DFT results

r²SCAN run on KThPt4 (#155) finished: relative area of the {100} form in the equilibrium morphology = 20 %
r²SCAN run on BaLaPt4 (F-43m), face: (1 0 0) finished: relative area of the {100} form in the equilibrium morphology = 42 %